DFT results

* Si substituting for Co at the coincidence interface of B20 CoSi(001) with Ti-terminated TiN(111), one antisite atom per 1.15 nm², matched at 6:15 surface cells, rotated by 0°, TiN strained by 1.5% and -2.4%: r2SCAN meta-GGA (remark: not checked against measurements; an idealized interface, with no sites tried inside the TiN; r2SCAN probably overstates its magnetism; the host has moments that may be an artifact; the interface was relaxed in a higher electronic state; the conductor would break within itself first) free-surface segregation energy of an antisite atom from a substitutional site in bulk CoSi to the CoSi fracture surface (negative if bound) -2.14 eV